crystal & system & functional & distance between the Mo-Mo neighbours that the load stretches most (at the highest stress) [Å] & radius of the largest void, to the nearest nucleus (at the highest stress) [Å] & largest lateral slip between neighbouring atoms (at the highest stress) [Å] \\
\hline
interstitial B at the Σ5 (310)[001] symmetric tilt grain boundary in bcc Mo & uniaxial tensile strain along the GB normal at 0 K with fixed transverse dimensions, one boron atom per 0.31 nm² of GB, bicrystal of 52 sites, 5.2 Å wide at its narrowest, 13 Å between GBs, strain measured from the undoped bicrystal's length & r²SCAN & 3.96 & 2.5 & 0.7 \\